Computed values

At the GGA-PBEsol level, PtCo₂Rh₃Al₆ (Cmmm) shows a magnetic moment of 0.08 μB per atom.
According to GGA-PBEsol, EuCa₂SnPb₃ (C2/c) has a magnetic moment of 0.99 μB per atom.
According to GGA-PBEsol, the (100) surface of EuRh2Ge2 (I4/mmm) (6.2 Å film) has a magnetic moment of 1.35 μB per atom.
According to LDA, V₂Pd₃Au₃ (Fmmm) has a magnetic moment of 0.65 μB per atom.
At the HSE level, a (001) film of Fe2Ir5Ni2 (about 11 Å thick (on the ordered crystal's own axes), with Cu for the outermost Fe) shows a magnetic moment of 0.73 μB per atom.
According to r²SCAN, the Ni₈Sb(110) surface (I4/mmm) (10.6 Å thick layer) has a magnetic moment of 0.40 μB per atom.
At the r²SCAN level, the EuCd₂Sb₂(0001) surface (P3̄m1) (22.3 Å thick layer) shows a magnetic moment of 1.40 μB per atom.
At the HSE level, the Co₃PdNi₆(010) surface (P2₁/m) (5.2 Å thick layer) shows a magnetic moment of 1.18 μB per atom.
According to HSE, the MnFeNiGa(110) surface (F4̄3m) (6.0 Å thick layer) has a magnetic moment of 1.76 μB per atom.
At the vdW-DF level, the Na₂TaVSe₄(112̄0) surface (P6̄m2) (8.6 Å thick layer) shows a magnetic moment of 0.25 μB per atom.
According to TM, HfVZrCrN₄ (Pmm2) has a magnetic moment of 0.50 μB per atom.
At the GGA-PBEsol level, Fe₈Pt (I4/mmm) shows a magnetic moment of 2.23 μB per atom.
According to rVV10, a two-dimensional crystal of vanadium(IV) selenide (P6̄m2) (4 layers thick) has a magnetic moment of 0.32 μB per atom.
According to WC, the paramontroseite vanadium(IV) oxide(100) surface (13.9 Å thick layer) has a magnetic moment of 0.33 μB per atom.
According to LDA, the Zr₅Fe₄Rh(101) surface (P4/mmm) (6.2 Å thick layer) has a magnetic moment of 0.45 μB per atom.
According to r²SCAN, GdBiSO₂ (Cm) has a magnetic moment of 1.40 μB per atom.